Compound & Space group & Functional & Energy of the lowest direct exciton by G0W0 and the Bethe-Salpeter equation [eV] & Calculated binding energy of the exciton that the optical gap counts [eV] \\
\hline
INTh & Pmmn & G0W0 with the Bethe-Salpeter equation (from r2SCAN) & 4.34 & 0.46 \\
SrB4O7 & Pnma & G0W0 with the Bethe-Salpeter equation (from r2SCAN) & 9.59 & 1.01 \\
SrHgNb2O7 & Imma & G0W0 with the Bethe-Salpeter equation (from r2SCAN) & 3.58 & 0.28 \\